First-principles data

PBE0@PBE gives CdHgS2 [R3m] a computed VBM–CBM gap of 1.66 eV. PBE0@PBE gives In2GaAl3N6 [#8] (+1.6% strain along [010], no Poisson relaxation) a computed VBM–CBM gap of 3.15 eV. HSE06+D3(BJ) gives ordered AgMg0.5Hg0.5AsS3 [#1] (+1.5% strain applied along the [100] axis) a computed VBM–CBM gap of 2.40 eV. PBE+rVV10L gives BaSrBi [#139] a computed VBM–CBM gap of 0.00 eV. optB88-vdW predicts that rutile SnO2 (+1.6% strain applied along the [001] axis) has a computed VBM–CBM gap of 0.00 eV. As measured, unstrained SnO2 (rutile, P42/mnm) has a band gap of 3.7 eV. GGA-PBEsol predicts that YGaAl4N6 [#8] has a computed VBM–CBM gap of 2.72 eV. HSE06@PBE predicts that wurtzite AlSb has a computed VBM–CBM gap of 1.59 eV. In experiments on AlSb (phase not stated), the band gap is 1.6 eV (indirect, conduction minimum near X). GGA-PBEsol predicts that ordered PtGe0.25Si0.75 [#6] (-1.2% strain applied along the [100] axis) has a computed VBM–CBM gap of 0.00 eV.